Calculated properties

When vacancy-assisted Cr migration in Ti2AlN (P63/mmc) (substituting for Al, as a complex with a vacant Al site) is calculated with PBEsol on r2SCAN geometries (remark: not checked against measurements; activation energies built on it missed their lab check), the migration energy in the (001) plane is 0.86 eV and the peak energy of the highest impurity–vacancy exchange step, measured from the most strongly bound impurity–vacancy pair is 0.75 eV. When an O atom (bonded to 3 In and 1 Zn; 2.90 Å from the defect) at an O vacancy holding one H (charge +1; as H on metal; the missing O was bonded to 4 In; nearest metals In at 2.0 Å, In at 2.3 Å, In at 2.5 Å, In at 2.9 Å and Zn at 3.4 Å) in a-In-Zn-O (cation ratio In:Zn = 5:1) is calculated with HSE06 on r2SCAN geometries (remark: such values missed their lab check; a learned potential made the glass), the oxygen-17 quadrupolar coupling C_Q is -2.12 MHz. We ran G0W0@ωB97X-D3(BJ)//ωB97X-D3(BJ) on gaseous PtBr2(CO)2 (name: dibromodicarbonylplatinum) (remark: not checked against measurements) and found that its ionisation energy of occupied level 1, counted from the highest, degenerate levels grouped is 9.6 eV, its ionisation energy of occupied level 2, counted from the highest, degenerate levels grouped is 9.8 eV, its ionisation energy of occupied level 3, counted from the highest, degenerate levels grouped is 9.9 eV, its ionisation energy of occupied level 4, counted from the highest, degenerate levels grouped is 10.2 eV, its ionisation energy of occupied level 5, counted from the highest, degenerate levels grouped is 11.1 eV and its ionisation energy of occupied level 6, counted from the highest, degenerate levels grouped is 11.9 eV. We ran r2SCAN+rVV10 on the band of the Si-N stretch of NH2 bonded to Si (mixed with the bend of NH bonded to two Si; motion of the slab's own bonds; 2 modes per cell) at the reacting site after the step N-HfCl3* + NH3 → N-HfCl2(NH2)* + HCl (earlier: HfCl4 binds at N-H and loses Cl as HCl) on β-Si3N4(0001) surface terminated with 6.0 NH2 and 6.0 NH per nm² (cell covering 1.5 square nanometres) (remark: such values missed their lab check in r2SCAN+rVV10; the product may have lower forms) and found that its mean harmonic wavenumber weighted by IR intensity is 823 cm-1. When a surface Si atom (bonded to 3 C, and to C of the adsorbate; 0.1 Å below the adsorbate-free surface's top heavy atom) beside intact adsorbed acetylacetone (enol) on bare 4H-SiC(11-20) (coverage 0.93 per nm²) is calculated with HSE06 ΔSCF on r2SCAN+rVV10 geometries (remark: at best metastable, as a reacted form is lower), the Si 2p3/2 binding energy (referenced to the vacuum level of the adsorbate-free surface, calibrated to one measured line) is 105.17 eV and the Si 2p3/2 BE shift from the substrate signal is -0.39 eV. We ran r2SCAN on a Ga atom (bonded to 4 O at 1.82 to 1.85 Å) (the lower in coupling of 2 such) in amorphous 1:2:1 indium-gallium-zinc oxide (quenched structure 6, no defects) (remark: such values missed their lab check; a learned potential made the glass) and found that its C_Q (e²qQ/h) of ⁷¹Ga is 11.0 MHz and its EFG asymmetry parameter η is 0.45. When the gas-phase dissociative electron attachment e⁻ + Fe(CO)5 → Fe(CO)4⁻ + CO is calculated with CCSD(T)//ωB97X-D3(BJ) (remark: not checked against measurements; some of this molecule's thresholds have a large triples correction; spin-contaminated), the thermodynamic energy threshold E_thr at 0 K is -0.51 eV. We ran B3LYP-D4/C-PCM on the first intermediate in the aqueous cleavage of the Si-H bond of SiH2(NH2)-H (a cluster model of hydrogen-rich nitride or polysilazane) by HF2⁻ (3 further explicit waters, etchant at 1 mol/L, associative path; at this point: adduct) and found that its internuclear distance of the scissile Si–H bond to the leaving group is 1.482 Å, its Si-F bond length (entering group) is 1.756 Å and its ∠(new bond, bond to LG) is 94 °. When the band of the O-C stretch of CH3 bonded to O (one mode per cell) at the reacting site before the step OMe* → O* + CH3* (earlier: OMe is adsorbed alone) on pristine Rh(111) (cell covering 1.0 square nanometres) is calculated with rev-vdW-DF2 (remark: such values missed their lab check in r2SCAN+rVV10), the harmonic frequency ω is 977 cm-1. When planar-constrained hexagonal h-AlN with 8.33% of the cations replaced by Mg and 8.33% by Sn (fully relaxed Al40Mg4Sn4N48 supercell, one special quasi-random structure) is calculated with r2SCAN (remark: not checked against measurements), the unit-cell edge length a is 3.343 Å and the unit-cell parameter c is 4.252 Å. We ran r2SCAN on a Ga atom (neighbours O at 1.87, 1.88 and 1.95 Å; H at 2.19 Å; nearest metal Ga at 2.72 Å; 1.77 Å from the defect) with the most spin in its sphere at an O vacancy holding one H (charge 0; as H on metal; the missing O was bonded to 2 In and 2 Ga; nearest metals Ga at 1.8 Å, In at 2.0 Å, In at 2.3 Å, Ga at 2.5 Å and Ga at 3.7 Å) in a-In-Ga-O (cation ratio In:Ga = 1:2) (remark: a learned potential made the glass; it may ionize in a larger cell; this form is never the stable one in HSE06) and found that its s-projected atomic spin population (PAW sphere) is 0.188 electrons, its spin-up minus spin-down p occupancy of the atom's PAW sphere is 0.119 electrons and its l = 2 spin population in the atom's PAW augmentation sphere is 0.001 electrons. We ran HSE06 on interstitial Ta in α-Al2O3 (R-3c) (charge 0, spin 1/2, about C1 symmetry, nucleus: Al with 5 O at 1.78 to 2.06 Å, 2.31 Å from the atom with the most spin) and found that its ²⁷Al nuclear quadrupole coupling constant (NQCC) is -11.9 MHz, its EFG asymmetry parameter η is 0.57, its net spin within the atom's Voronoi cell is 0.014 electrons, its s-projected spin magnetization within the atom's PAW sphere is -0.002 electrons and its d contribution to the site's PAW-sphere spin magnetisation is 0.003 electrons. We ran transition-state theory with Eckart tunneling on ωB97M-V//ωB97X-D3(BJ) on the gas-phase reaction between MoOCl3 and HI yielding the addition product Mo(OH)Cl3I (remark: not checked against measurements; may be far slower at low pressure) and found that its high-pressure-limit log₁₀(reaction efficiency per collision) at 100 °C is -12.6, its high-pressure-limit log₁₀(reaction efficiency per collision) at 200 °C is -11.0, its high-pressure-limit log₁₀(reaction efficiency per collision) at 300 °C is -9.9 and its high-pressure-limit log₁₀(reaction efficiency per collision) at 400 °C is -9.1. When a Cl atom (bonded to Si, and to Hf of the surface; accepting an H bond from O) of intact adsorbed SiMe3Cl on hydroxylated monoclinic HfO2(-111), with 2.3 terminal OH, 2.3 bridging OH and 2.3 H2O per nm² (coverage 0.76 per nm²) is calculated with PBEsol ΔSCF on r2SCAN+rVV10 geometries (remark: its lab check passed, but had no case like this), the Cl 2p3/2 binding energy (referenced to the vacuum level of the adsorbate-free surface, calibrated to one measured line) is 204.93 eV. We ran HSE06 on Bi on Mo's site in free-standing monolayer 2H-MoTe2 (remark: a lower bound, as the guest's own compounds aren't counted; not checked against measurements) and found that its ΔH_f(q = 0), Mo-rich, Bi referenced to its elemental solid is 4.03 eV and its ΔH_f(q = 0), Te-rich, Bi referenced to its elemental solid is 3.03 eV. When the reaction Se-Se + HCl → Se-Cl + H-Se of one molecule with one Se-Se bond in amorphous GeSe2 network (at one 2.4 Å bond picked for a low transition state, with the attacked Se bonded to 1 Ge and 1 Se, and the leaving Se to 1 Ge and 1 Se at an angle of 94° to the bond, at the transition state) is calculated with r2SCAN+rVV10 (remark: a learned potential made the glass; the highest of 2 saddles), the q_Bader(attacked Se) is -0.05 e, the net Bader charge on the departing Se is -0.15 e, the Bader charge of the molecule-derived Cl is -0.56 e and the QTAIM charge of the transferred H atom is -0.03 e. When the cleavage of CH3CH(CH3)OH* into CH3C(CH3)OH* and H* on the (0001) face of ruthenium predosed with 3.1 Me-amd per square nanometre (1.59 nm² cell, Me-amd: N,N'-dimethylacetamidinate) is calculated with RPBE//rev-vdW-DF2 (remark: the barrier may be too high, as the path starts above the reactants' lowest state; it binds differently on the clean surface; the clean surface's cell may differ in width), the ΔE_a,app (covered − clean), with gas-phase reference states is 2.54 eV. We ran DD-PBE0 on HSE06 geometries on a complex of a substitutional Au dopant and interstitial Li (Au(Si)–Li(i)) in silicon (Si) (charge 0, spin 1, about C3v symmetry, nucleus: Si with 4 Si at 2.33 to 2.36 Å, 3.8 Å from the atom with the most spin, mean of 3 alike) (remark: the ground state is unsure) and found that its net spin within the atom's Voronoi cell is 0.023 electrons. We ran PBEsol ΔSCF on r2SCAN+rVV10 geometries on a surface Zn atom (bonded to 3 O, and to Cl of the adsorbate; 1.4 Å below the adsorbate-free surface's top heavy atom; one of 2 alike) beside reacted HCl (split into Cl (on Zn) and H (on O)) on hydroxylated wurtzite ZnO(0001), with 5.6 bridging OH per nm² (coverage 0.92 per nm²) (remark: its lab check passed, but had no case like this; the slab has an unscreened polarization field; the slab's own field lowers the top's lines by roughly 0.2 eV against the substrate's; other products may be lower) and found that its Zn 2p3/2 BE shift from the substrate signal is 0.45 eV. We ran r2SCAN on a complex of an Al atom occupying an Y lattice site and a N atom occupying an O lattice site (Al(Y)–N(O)) in cubic yttrium oxide (Ia-3) (charge +3, C1 symmetry, local vibrational mode: the highest of 6) and found that its fractional contribution of the defect's nitrogen atom to the kinetic energy of the mode is 0.64, its fraction of the mode's kinetic energy on one O atom 1.48 Å from the defect N atom is 0.17, its fraction of the mode's kinetic energy on one O atom 1.51 Å from the defect N atom is 0.13, its fractional contribution of the defect's aluminum atom to the kinetic energy of the mode is 0.04 and its tilt of the defect N atom's oscillation direction away from ⟨110⟩ is 7 °. We ran RPBE//r2SCAN+rVV10 on the reaction Cl* + SiH3* → SiH3Cl (ligand's removal by a reducing agent's fragment; following SiH3Cl → SiH3* + Cl*; the grafted Si is bonded to one Al of the surface) on pristine Al(111) surface (cell cross-section 1.10 nm² parallel to the surface) (remark: not checked against measurements; its electronic state is in doubt) and found that its reaction energy ΔE before by-product desorption, products adsorbed is 0.28 eV and its desorption energy E_des (gaseous product) is -0.11 eV. When the Langmuir–Hinshelwood step MoCl4* + H* → MoCl3* + HCl* on the (321) surface of Mo precovered with 10.8 H per nm² (1.11 nm² of surface per periodic cell) is calculated with optB88-vdW//rev-vdW-DF2 (remark: the same calculation in rev-vdW-DF2 missed its lab check on clean surfaces' barriers; the layer rearranges into a higher form than its reference, and a lower one may exist; only an estimate, as no saddle converged; the clean surface's value is doubtful), the ΔE_a,app (covered − clean), with gas-phase reference states is 0.84 eV. When a single Ir adatom on monolayer h-BN under 3% of biaxial tension is calculated with r2SCAN+rVV10 (remark: functionals disagree on its spin), the adatom–B bond length (shortest) at the most stable site is 2.39 Å, the height above the topmost atom of the clean surface at the most stable adsorption site is 1.87 Å, the Bader partial charge at the energetically preferred site is -0.04 e and the adatom spin moment magnitude (Hirshfeld) at the preferred adsorption site is 2.57 μ_B. When a parallel bilayer of CdI2-type ZnBr2 on SnSe2 midway between AbC AbC and AbC BcA stacking (stacking sequence read from the bottom up, capital letters denote anions, lattice-matched by strain) is calculated with HSE06-D3(BJ) on r2SCAN+rVV10 geometries (remark: not checked against measurements), the change in electrostatic potential from the bottom vacuum to the top vacuum is 66.9 mV. We ran HSE06 on a complex of a Mg atom occupying an Al lattice site and a Mg atom occupying an Al lattice site (Mg(Al)–Mg(Al)) in aluminum nitride (AlN) (charge -1, spin 1/2, about Cs symmetry, nucleus: N with 2 Al at 1.86 Å and 2 Mg at 2.07 to 2.14 Å, with the most spin) and found that its smallest-magnitude principal value of the ¹⁴N hyperfine tensor is -17.2 MHz, its ¹⁴N principal hyperfine coupling constant (middle by magnitude) is -17.7 MHz, its ¹⁴N HFC tensor principal value of greatest magnitude is 82.0 MHz and its core spin-polarisation contribution to the ¹⁴N Fermi contact term is -32.8 MHz. When near-interfacial O_i defect in an a-Al2O3/a-InGa3Zn2O8 stack (distance to interface 1 = 3.6 Å, in a-Al2O3, local coordination 1 Al + 1 O at q = +1, 4 Al at q = -2) is calculated with TASK (remark: one site in one model; one charge is only metastable; the glass itself may hold the carrier; the same calculation in HSE06 missed its lab check), the E(+1/0) − E_V, with E_V of amorphous InGa3Zn2O8 is -0.18 eV. When hydrolysis of the Ga–As bond in the GaAs cluster model Ga(OH)2(H2O)-AsH2 by H2O in aqueous solution (no extra explicit H2O, [etchant] = 1 M, hydrolytic pathway) is calculated with ωB97M-V/SMD//B3LYP-D4 (remark: this method missed its lab check; includes the metal's uptake of water; the metal may hold too few waters), the ΔG_TS2 relative to the free reactants (Ga-As breaking, T = 25 °C) is 30.4 kJ/mol. We ran r2SCAN on a Zn atom (bonded to 4 O at 1.91 to 2.09 Å) in amorphous 1:1:4 indium-gallium-zinc oxide (quenched structure 5, no defects) (remark: such values missed their lab check; a learned potential made the glass) and found that its QCC C_Q for Zn-67 is 46.5 MHz and its EFG asymmetry parameter η is 0.15. When an interfacial Ge dangling bond (Si₂Ge back-bonds) at SiO2 on unstrained Si0.75Ge0.25(001) (0.9 Å into the Si0.75Ge0.25 from interface 1, total charge 0, reaction: Ge• + HCl → Ge-Cl + H) is calculated with RPBE (remark: one path at one site in one model; the released atom ends up bonded, not free; an end point may not be fully relaxed; more than one step, with one saddle converged; not checked against measurements), the energy of the transition state with respect to the neutral dangling bond plus free HCl is 1.75 eV. When Ga(i) diffusion in zirconium disilicide (ZrSi2) (Cmcm) (lattice parameters ordered b > a > c) is calculated with optB86b-vdW on r2SCAN geometries (remark: not checked against measurements), the activation energy for migration in the [100] direction is 0.96 eV, the migration energy in the (010) plane is 0.98 eV, the upper-bound activation energy for migration in three dimensions is 3.42 eV and the solution energy at the highest saddle point, relative to bulk Ga is 3.88 eV. We ran optB86b-vdW on r2SCAN geometries on a Cu atom occupying a N lattice site (Cu(N)) in tantalum nitride (TaN) (P-62m) (remark: not checked against measurements; may not be converged with the cell's size) and found that its heat of solution of copper (references: bulk Cu, N2) is 7.28 eV. We ran LC-ωPBE-D3(BJ)/SMD//B3LYP-D4 on the breaking of the germanium-hydrogen bond in Ge(GeH3)(SiH3)2-H (a molecular model of SiGe) by the F⁻ ion in water (extra explicit H2O: 3, etchant: 1 mol/L, pathway: direct, no adduct) (remark: this method missed its lab check; the change with temperature is unreliable; ωB97M-V's barriers for Ge and SiGe are far above those from measured etch rates) and found that its log10 of the Eyring rate constant per bond (s⁻¹) at 80 °C and 1 M etchant is -16.6.